When B diffusion along the Σ11 (113)[1-10] symmetric tilt grain boundary in bcc Mo is calculated with r²SCAN (remark: this method missed its lab check), the diffusion barrier of interstitial B along [1-10] is 2.06 eV and the diffusion barrier of interstitial B along [33-2] is 3.91 eV.